Ir₅Al in #123 was studied in HSE06 (remark: doubtful: the cell is unstable against strain in DFT), where its single-crystal elastic constant C11 equals 256.1 GPa, its single-crystal elastic constant C12 equals 359.2 GPa, its single-crystal elastic constant C13 equals 255.9 GPa, its single-crystal elastic constant C33 equals 532.2 GPa and its single-crystal elastic constant C44 equals 140.2 GPa.
Ba₂BO₃Br in #150 was studied in r²SCAN (remark: doubtful: the cell is unstable against strain in DFT), where its single-crystal elastic constant C11 equals -54.80 GPa, its single-crystal elastic constant C12 equals 130.3 GPa, its single-crystal elastic constant C13 equals 10.64 GPa, its single-crystal elastic constant C33 equals 27.65 GPa and its single-crystal elastic constant C44 equals 3.97 GPa.
Within MACE-MPA-0 (machine-learned potential), MoFeCoGe in #216 is found to have a single-crystal elastic constant C11 of 225.7 GPa, a single-crystal elastic constant C12 of 252.6 GPa and a single-crystal elastic constant C44 of 78.80 GPa.
PbGeAs₂ in #122 was studied in MACE-MPA-0 (machine-learned potential) (remark: doubtful: it relaxed to a cell whose proportions differ from the given one's by over 8%), where its single-crystal elastic constant C11 equals 87.54 GPa, its single-crystal elastic constant C12 equals 51.60 GPa, its single-crystal elastic constant C13 equals 32.37 GPa, its single-crystal elastic constant C33 equals 26.58 GPa and its single-crystal elastic constant C44 equals 9.29 GPa.
Within PET-OMat-S (machine-learned potential), Ti₈Ir in #139 is found to have a single-crystal elastic constant C11 of -3.98 GPa, a single-crystal elastic constant C12 of 246.6 GPa, a single-crystal elastic constant C13 of 104.3 GPa, a single-crystal elastic constant C33 of 145.2 GPa and a single-crystal elastic constant C44 of 38.97 GPa.
Within MACE-MPA-0 (machine-learned potential), YGe₃O₆H₃ in #160 is found to have a single-crystal elastic constant C11 of 43.77 GPa, a single-crystal elastic constant C12 of 41.81 GPa, a single-crystal elastic constant C13 of 9.46 GPa, a single-crystal elastic constant C33 of 30.45 GPa and a single-crystal elastic constant C44 of 3.77 GPa.
Within CHGNet 0.3.0 (machine-learned potential), BaSnV₂O₈ in #164 (lattice fixed to that of BaTiV₂O₈) is found to have a single-crystal elastic constant C11 of 96.57 GPa, a single-crystal elastic constant C12 of 60.49 GPa, a single-crystal elastic constant C13 of 35.35 GPa, a single-crystal elastic constant C33 of 73.37 GPa and a single-crystal elastic constant C44 of 0.53 GPa.
Pb₃ZnS₄ in #215 was studied in MACE-MPA-0 (machine-learned potential), where its single-crystal elastic constant C11 equals 43.77 GPa, its single-crystal elastic constant C12 equals 34.08 GPa and its single-crystal elastic constant C44 equals -8.14 GPa.
Pb₃ZnS₃Se in #160 was studied in PET-OMAD-S (machine-learned potential), where its single-crystal elastic constant C11 equals 60.30 GPa, its single-crystal elastic constant C12 equals 63.27 GPa, its single-crystal elastic constant C13 equals 48.24 GPa, its single-crystal elastic constant C33 equals 99.20 GPa and its single-crystal elastic constant C44 equals 32.45 GPa.
Within r²SCAN, RuIr2Ge in Fm-3m (remark: doubtful) is found to have a single-crystal elastic constant C11 of 187.9 GPa, a single-crystal elastic constant C12 of 265.0 GPa and a single-crystal elastic constant C44 of 33.25 GPa.
Within MACE-MPA-0 (machine-learned potential), NbRhAu in #107 is found to have a single-crystal elastic constant C11 of 190.6 GPa, a single-crystal elastic constant C12 of 205.5 GPa, a single-crystal elastic constant C13 of 140.6 GPa, a single-crystal elastic constant C33 of 292.9 GPa and a single-crystal elastic constant C44 of 67.78 GPa.
BiWN₃ in #161 was studied in PET-OMat-S (machine-learned potential) (remark: doubtful: the cell is unstable against strain in DFT), where its single-crystal elastic constant C11 equals 284.0 GPa, its single-crystal elastic constant C12 equals 125.6 GPa, its single-crystal elastic constant C13 equals 50.56 GPa, its single-crystal elastic constant C33 equals 185.1 GPa and its single-crystal elastic constant C44 equals -66.35 GPa.
fcc Nb was studied in PBEsol (remark: doubtful: the cell is unstable against strain in DFT), where its single-crystal elastic constant C11 equals -26.04 GPa, its single-crystal elastic constant C12 equals 276.6 GPa and its single-crystal elastic constant C44 equals -63.60 GPa.
Pb₂Lu₂O₅ in #123 was studied in PBEsol (remark: doubtful: the cell is unstable against strain in DFT), where its single-crystal elastic constant C11 equals 108.3 GPa, its single-crystal elastic constant C12 equals 197.0 GPa, its single-crystal elastic constant C13 equals 76.79 GPa, its single-crystal elastic constant C33 equals 130.8 GPa and its single-crystal elastic constant C44 equals 22.91 GPa.
Within r²SCAN, Li₄PtO₄ in #87 (remark: doubtful: the cell is unstable against strain in DFT) is found to have a single-crystal elastic constant C11 of 33.17 GPa, a single-crystal elastic constant C12 of 45.71 GPa, a single-crystal elastic constant C13 of 68.02 GPa, a single-crystal elastic constant C33 of 141.7 GPa and a single-crystal elastic constant C44 of 34.89 GPa.
Within PBEsol, Au₂TiF₆ in #162 (remark: doubtful: the cell is unstable against strain in DFT) is found to have a single-crystal elastic constant C11 of 65.57 GPa, a single-crystal elastic constant C12 of 58.68 GPa, a single-crystal elastic constant C13 of 74.02 GPa, a single-crystal elastic constant C33 of 180.2 GPa and a single-crystal elastic constant C44 of -35.76 GPa.
Cu₂Pb₃Se₃Te₂ in #166 was studied in PET-OMat-S (machine-learned potential), where its single-crystal elastic constant C11 equals 49.83 GPa, its single-crystal elastic constant C12 equals 54.08 GPa, its single-crystal elastic constant C13 equals 45.67 GPa, its single-crystal elastic constant C33 equals 78.42 GPa and its single-crystal elastic constant C44 equals 2.99 GPa.
NpSb in Fm-3m was studied in HSE06 (remark: doubtful), where its single-crystal elastic constant C11 equals 185.8 GPa, its single-crystal elastic constant C12 equals 98.81 GPa and its single-crystal elastic constant C44 equals -6.60 GPa.
Sr₃Sb₂O₈ in #166 was studied in PBEsol (remark: doubtful: the cell is unstable against strain in DFT), where its single-crystal elastic constant C11 equals 109.9 GPa, its single-crystal elastic constant C12 equals 45.44 GPa, its single-crystal elastic constant C13 equals 67.45 GPa, its single-crystal elastic constant C33 equals 217.5 GPa and its single-crystal elastic constant C44 equals -31.75 GPa.
Within SevenNet-l3i5 (machine-learned potential), HgWO₄ in #88 is found to have a single-crystal elastic constant C11 of 107.8 GPa, a single-crystal elastic constant C12 of 101.7 GPa, a single-crystal elastic constant C13 of 64.85 GPa, a single-crystal elastic constant C33 of 63.48 GPa and a single-crystal elastic constant C44 of -8.53 GPa.
GeO in #186 was studied in r²SCAN+rVV10 (remark: doubtful: the cell is unstable against strain in DFT), where its single-crystal elastic constant C11 equals 30.46 GPa, its single-crystal elastic constant C12 equals 101.0 GPa, its single-crystal elastic constant C13 equals 11.49 GPa, its single-crystal elastic constant C33 equals 32.48 GPa and its single-crystal elastic constant C44 equals 14.57 GPa.
Sc3O4Br in P4/mmm was studied in HSE06 (remark: doubtful: the cell is unstable against strain in DFT), where its single-crystal elastic constant C11 equals 235.0 GPa, its single-crystal elastic constant C12 equals 92.50 GPa, its single-crystal elastic constant C13 equals 15.47 GPa, its single-crystal elastic constant C33 equals 106.2 GPa and its single-crystal elastic constant C44 equals -18.04 GPa.
Within PET-OMat-S (machine-learned potential), Sc4NiZnAlGa in R3m is found to have a single-crystal elastic constant C11 of 99.40 GPa, a single-crystal elastic constant C12 of 108.7 GPa, a single-crystal elastic constant C13 of 44.97 GPa, a single-crystal elastic constant C33 of 132.1 GPa and a single-crystal elastic constant C44 of 9.65 GPa.
Within PET-OMAD-S (machine-learned potential), BaZn₂Bi₂ in #164 (remark: doubtful: the cell is unstable against strain in DFT) is found to have a single-crystal elastic constant C11 of 62.24 GPa, a single-crystal elastic constant C12 of 21.00 GPa, a single-crystal elastic constant C13 of 31.27 GPa, a single-crystal elastic constant C33 of 47.49 GPa and a single-crystal elastic constant C44 of -6.39 GPa.